DFT results

| Crystal | Symmetry | Case | experimental value | Functional | Remark | Result |
|---|---|---|---|---|---|---|
| CuTeSeI | P21/c | - | - | r2SCAN+rVV10 | - | density 5.65 g/cm³; energy above competing phases -20 meV/atom; cohesive energy 2.86 eV/atom |
| BiMnCrO5 | Pbam, no. 55 | - | - | r2SCAN+U | the magnetic order is undecided | magnetic moment 0.75 μB/atom |
| SrYAlTiO6(100) | Pc, no. 7 | - | - | r²SCAN | may be polar | surface energy 1.54 J/m2 |
| BeSiAs2 | P-42c | - | - | a fit to the RPA's screening (on r2SCAN's bands) | - | inverse range of the screening 1.24 Å⁻¹ |
| MgBeH4 | I4_1/amd, no. 141 | - | - | r2SCAN+rVV10 | - | formation energy -0.18 eV/atom |
| FeGaF6 | R-3, no. 148 | temperature: 300 | - | r2SCAN+U | without scattering by spins | lattice thermal conductivity in its best direction at 300 K by the Boltzmann equation in r2SCAN+U 11.31 W/(m K); mean lattice thermal conductivity with one isotope of each element at 300 K by the Boltzmann equation in r2SCAN+U 8.89 W/(m K); lattice thermal conductivity along a at 300 K by the Boltzmann equation in r2SCAN+U 7.66 W/(m K); lattice thermal conductivity along b at 300 K by the Boltzmann equation in r2SCAN+U 7.66 W/(m K); lattice thermal conductivity along c at 300 K by the Boltzmann equation in r2SCAN+U 11.31 W/(m K) |
| MgB2O4 | R-3 | - | - | r²SCAN | - | theoretical band gap 6.70 eV |
| Ni6ZrO8 | Fm-3m, no. 225 | - | - | r²SCAN | - | shear modulus 59 GPa; Young's modulus 160 GPa |
| LiSiS | R-3m | - | - | r2SCAN+D4 | - | formation energy -0.92 eV/atom |
| TiGe2O6 | P42/mnm | - | - | r²SCAN | - | volume 9.7 Å³/atom |
| BeCl2 | P42/nmc | - | BeCl2 (α, orthorhombic): formation enthalpy -491 kJ/mol | r2SCAN+rVV10 | - | formation energy -1.68 eV/atom |
| HgTe7 | P3_121, no. 152 | - | - | r2SCAN+rVV10 | - | formation energy -0.04 eV/atom |
| AgZn3(20-21) | P-6m2, no. 187 | - | - | r²SCAN | - | surface energy 0.89 J/m2 |
| MgMnO3 | R-3 | temperature: 300, grain: 20 | - | HSE06 | - | share of the heat-carrying phonons' scattering that is by four-phonon collisions at 300 K by the Boltzmann equation in HSE06 4.4 %; free path beyond which half of the heat is carried at 300 K by the Boltzmann equation in HSE06 55.7 nm |
| Ag2CdGeS4 | Pmn21 | (010) surface | - | r²SCAN | - | surface energy 0.21 J/m2 |
| YPdGa6 | P4/mmm, no. 123 | - | - | r²SCAN | - | volume 18.3 Å³/atom |
| Li2Rh | R32, no. 155 | - | - | r²SCAN | - | density 4.95 g/cm³; energy above competing phases 19 meV/atom; cohesive energy 3.00 eV/atom; states at Fermi level 0.51 per eV per atom |
| ScHf4N4 | I4/m | - | - | r2SCAN, with independent particles | - | film's extinction coefficient k at 365 nm 1.93; film's refractive index n at 365 nm 1.40 |
| BaAg2 | P6/mmm, no. 191 | - | - | r²SCAN | - | formation energy -0.29 eV/atom |
| SiSF8 | R3m, no. 160 | - | - | BSE on r2SCAN | - | linear dichroism of the S K edge 2.08 Mb; depth of the S K edge's first peak under the conduction band by the Bethe-Salpeter equation 8.1 eV |
| GeTe3(114) | P4/mmm, no. 123 | - | - | r2SCAN+rVV10 | perhaps lowered by a distortion | surface energy 0.30 J/m2 |
| SrPbLuTaO6 | P2_1, no. 4 | - | - | r²SCAN | - | bulk modulus 125 GPa |
| Mo3O7F2 | Ama2 | - | - | r2SCAN, for the best-conducting or the mean polarisation | - | energy of the lowest plasmon for the best-conducting or the mean polarisation 1.96 eV |
| In2Al3BiSb4 | R3m, no. 160 | wavelength: 980, thickness: 1000, diameter: 20, bias: 1, gap: HSE06, bands: hse06 | - | AMSET (on HSE06's bands) | - | mobility of electrons in the photodiode 3060.4 cm²/(V s); mobility of holes in the photodiode 1149.9 cm²/(V s) |